Calculations on the Zn–Co complex (Zn(Si)–Co(i)) in Si-I (net spin moment: 1 μB for charge 0, 2 μB for charge -1) with DD-r2SCAN (remark: the spin is unsure; the carrier changes its orbital on the way; from an extrapolated curve; such barriers missed their lab check, and real ones can be far lower) yield a classical capture barrier from the configuration-coordinate curves (electron capture at charge 0) of 1.05 eV. Calculations on the La–Cu complex (La(Hf)–Cu(i)) in m-HfO2 (total magnetic moment 0 μB for q = 0 and 1 μB for q = -1, metastable configuration at q = 0) with HISS (remark: one charge is never the lowest (negative U); from an extrapolated curve; such barriers missed their lab check, and real ones can be far lower) yield a classical capture barrier from the configuration-coordinate curves (electron capture at charge 0) of 0.07 eV and a Marcus capture barrier (electron capture at charge 0) of 0.08 eV. Calculations on Bi on La's site in hexagonal La2O3 [P-3m1] (net spin 0 μB at charge +2 and 1 μB at charge +1) with r2SCAN meta-GGA (remark: one charge is never the lowest (negative U); one vibration describes it poorly; such barriers missed their lab check, and real ones can be far lower) yield a classical capture barrier from the configuration-coordinate curves (electron capture at charge +2) of 1.18 eV. Calculations on the Sc–F complex (Sc(Ga)–F(i)) in wurtzite GaN [P63mc] (net spin moment: 0 μB for charge +1, 1 μB for charge 0) with HSE06 hybrid DFT (remark: the same atoms are lower as another defect; one charge is never the lowest (negative U); one vibration describes it poorly; such barriers missed their lab check, and real ones can be far lower) yield a classical capture barrier from the configuration-coordinate curves (electron capture at charge +1) of 0.15 eV and a classical capture barrier from the configuration-coordinate curves (hole capture at charge 0) of 0.43 eV. With HSE06 hybrid DFT, we obtain for the B–vacancy complex (B(C)–Vac(Si)) in 4H-SiC [P63mc] (hk configuration, C(h) and Si(k) sites, total magnetic moment 1 μ_B for q = -2 and 0 μ_B for q = -3) (remark: the same atoms are lower as another defect; such barriers missed their lab check, and real ones can be far lower) a classical capture barrier from the configuration-coordinate curves (electron capture at charge -2) of 0.02 eV and a Marcus capture barrier (electron capture at charge -2) of 0.02 eV. Calculations on a Cu-on-Ti substitution in rutile TiO2 [P42/mnm] (net spin moment: 1 μB for charge -2, 0 μB for charge -3) with r2SCAN meta-GGA (remark: depends on the cell's size; such barriers missed their lab check, and real ones can be far lower) yield a classical capture barrier from the configuration-coordinate curves (electron capture at charge -2) of 0.01 eV and a Marcus capture barrier (electron capture at charge -2) of 0.01 eV. With r2SCAN meta-GGA, we obtain for C on B's site in h-BN [P63/mmc] (net spin 0 μB at charge +1 and 1 μB at charge 0) (remark: such barriers missed their lab check, and real ones can be far lower) a classical capture barrier from the configuration-coordinate curves (electron capture at charge +1) of 2.25 eV, a Marcus capture barrier (electron capture at charge +1) of 0.79 eV and a classical capture barrier from the configuration-coordinate curves (hole capture at charge 0) of 1.95 eV. With r2SCAN meta-GGA, we obtain for the Al–vacancy complex (Al(Si)–Vac(O)) in alpha-quartz SiO2 (total magnetic moment 0 μB for q = +1 and 1 μB for q = 0, metastable configuration at q = 0) (remark: one charge is never the lowest (negative U); one vibration describes it poorly; such barriers missed their lab check, and real ones can be far lower) a classical capture barrier from the configuration-coordinate curves (hole capture at charge 0) of 2.07 eV.